Simulation summary

PBEsol's harmonic phonons run on InLiTe2 [Pmc21] finished: ΔE_g(ZPR) at fixed lattice constants = -54 meV, phonon-induced band gap shift at 300 K excluding thermal expansion = -185 meV